Computed values

Calculations on neutral antisite C on the N sublattice (site 1 of 3) in Nb₅MoC₃N₃ (space group No. 156) (48-atom supercell) with GAM yield a mean density of states in a window of roughly ±0.4 eV centred on EF of 0.403 states/eV per atom.
With DFT (PBEsol), we obtain for Zr₂Ru₂IrRh₃ (space group No. 69) a mean density of states in a window of roughly ±0.4 eV centred on EF of 0.984 states/eV per atom and a ΔH_mix relative to ZrRuIr₂ (P4/mmm) and ZrRuRh₂ (P4/mmm) of -0.821 meV atom⁻¹.
With DFT (PBEsol), we obtain for Se on the Bi site in Sr₂Ti₂Bi₂OF₂ (space group No. 69) (substituted fraction x = 1/8) (remark: doubtful: it relaxed to a cell whose proportions differ from the given one's by over 8%) a mean density of states in a window of roughly ±0.4 eV centred on EF of 0.354 states/eV per atom.
With vdW-DF3-opt2, we obtain for CuTiGe (space group No. 62) a mean density of states in a window of roughly ±0.4 eV centred on EF of 0.640 states/eV per atom.
With BEEF-vdW, we obtain for a neutral Mg vacancy (site 3 of 3) in Mg₅HfAu₆ (space group No. 2) (24-atom supercell) a mean density of states in a window of roughly ±0.4 eV centred on EF of 0.408 states/eV per atom.
With DFT (PBEsol), we obtain for Sn substituting for Zn in Ni9ZnSb2 (space group P4/mmm) (1 in 4) a mean density of states in a window of roughly ±0.4 eV centred on EF of 0.754 states/eV per atom, a total spin magnetic moment of the cell of 0.000 Bohr magnetons and a highest spin magnetic moment among all atomic sites of 0.000 Bohr magnetons.
Calculations on Zn on the Ni site in Nb₂PtNi (space group No. 123) (substituted fraction x = 1/8) with HSE06 hybrid DFT yield a mean density of states in a window of roughly ±0.4 eV centred on EF of 0.494 states/eV per atom.
With SOGGA, we obtain for Pd₄Pt₄Si₃Ge (space group No. 107) a mean density of states in a window of roughly ±0.4 eV centred on EF of 0.217 states/eV per atom and a ΔH_mix relative to PdPtGe (P4/nmm) and PdPtSi (P4/nmm) of 2.118 meV atom⁻¹.
With r2SCAN meta-GGA, we obtain for W on the Ag site in phi-AgIn₂ (space group No. 140) (substituted fraction x = 1/8) a mean density of states in a window of roughly ±0.4 eV centred on EF of 0.477 states/eV per atom.
Calculations on In substituting for Mg (12-fold site) in Mg2Rh (space group P-62m) (1 in 18) with HSE06 hybrid DFT yield a mean density of states in a window of roughly ±0.4 eV centred on EF of 0.265 states/eV per atom.
With r2SCAN meta-GGA, we obtain for Cu substituting for Si in Y5Si3 (space group P63/mcm) (1 in 12) a mean density of states in a window of roughly ±0.4 eV centred on EF of 0.649 states/eV per atom.
With HSE06 hybrid DFT, we obtain for neutral interstitial O in Au₇In₆Sb₂ (space group No. 164) (45-atom supercell) a mean density of states in a window of roughly ±0.4 eV centred on EF of 0.303 states/eV per atom.
Calculations on a neutral Mg vacancy (site 1 of 5) in Mg₁₂In₃Bi (space group No. 123) (32-atom supercell) with HSE06 hybrid DFT yield a mean density of states in a window of roughly ±0.4 eV centred on EF of 0.360 states/eV per atom.
Calculations on La substituting for V in VPd3 (space group Pm-3m) (1 in 8) with r2SCAN+rVV10 yield a mean density of states in a window of roughly ±0.4 eV centred on EF of 0.781 states/eV per atom, a degree of spin polarisation around EF of 57.85 % and a highest spin magnetic moment among all atomic sites of 1.745 Bohr magnetons.
With MS-B86bl, we obtain for Y₃Ag₂PdSi₂Ge (space group No. 38) a mean density of states in a window of roughly ±0.4 eV centred on EF of 0.373 states/eV per atom.
Calculations on Ag on the Zr site in Zr₄Co₇Ge₆ (space group No. 229) (substituted fraction x = 1/8) with vdW-DF2 yield a mean density of states in a window of roughly ±0.4 eV centred on EF of 0.544 states/eV per atom.
With r2SCAN meta-GGA, we obtain for MnCoNi2Al4 (space group P4/mmm) (remark: doubtful: a missing or small moment may come from starting with too little spin, or none) a mean density of states in a window of roughly ±0.4 eV centred on EF of 0.660 states/eV per atom and a ΔH_mix relative to MnNiAl₂ (P4/mmm) and CoNiAl₂ (P4/mmm) of 82.87 meV atom⁻¹.
With r2SCAN meta-GGA, we obtain for Mn substituting for Co in Co3N (space group P6322) (1 in 18) a mean density of states in a window of roughly ±0.4 eV centred on EF of 0.813 states/eV per atom, a degree of spin polarisation around EF of -58.98 %, a total spin magnetic moment of the cell of 24.6 Bohr magnetons and a highest spin magnetic moment among all atomic sites of 3.187 Bohr magnetons.
Calculations on Na on the Al site in purple plague (gold dialuminide) (12.5% Na-doped) with PBEsol+D3(BJ) yield a mean density of states in a window of roughly ±0.4 eV centred on EF of 0.329 states/eV per atom.
With DFT (PBEsol), we obtain for La2Ir2Ga3 (space group C2/m) a mean density of states in a window of roughly ±0.4 eV centred on EF of 0.566 states/eV per atom, a shear modulus (VRH average) of 39.35 GPa, an isotropic Young's modulus in the Voigt–Reuss–Hill (VRH) scheme of 105.4 GPa, a highest zone-center phonon frequency of the computed cell of 229.8 cm⁻¹, a Poisson's ratio (Voigt–Reuss–Hill average) of 0.340 and an aggregate compressional wave velocity VP of 3.960 km/s.
Calculations on ZnMnAsO (space group P4/nmm) with DFT (PBEsol) (remark: doubtful) yield a mean density of states in a window of roughly ±0.4 eV centred on EF of 0.372 states/eV per atom.
Calculations on Pd substituting for Pt (site 3 of 3) in Co3Pt5 (space group P4/mmm) (20% Pd) with r2SCAN meta-GGA yield a mean density of states in a window of roughly ±0.4 eV centred on EF of 0.781 states/eV per atom, a degree of spin polarisation around EF of -56.31 %, a total spin magnetic moment of the cell of 8.037 Bohr magnetons and a highest spin magnetic moment among all atomic sites of 2.245 Bohr magnetons.
With r2SCAN-L, we obtain for a neutral Y-on-Mg antisite in MgY2N (space group P63/mmc) (32-atom cell) a mean density of states in a window of roughly ±0.4 eV centred on EF of 0.877 states/eV per atom.
Calculations on Hf₂Zr₄CO₂ (space group No. 12) with LAK yield a mean density of states in a window of roughly ±0.4 eV centred on EF of 0.663 states/eV per atom.